DFT results

DFT (PBEsol) predicts that Cd3S2Te (space group Fdd2) has a volume of 27.5 Å^3/atom.
DFT (LDA) predicts that the (11-20) surface of Pb3Sn2Se4Te (space group R3m) (8.6 Å film) has an ionisation energy of 4.77 eV.
SevenNet-l3i5 (machine-learned potential) gives SrCaIrPtSn4 (space group Amm2, #38) an E_f of -0.66 eV atom⁻¹.
vdW-DF2 gives a neutral As vacancy (site 2 of 3) in GaAlAsSb (space group P1) (36-atom cell) a calculated electronic gap between occupied and empty levels of 0.000 eV.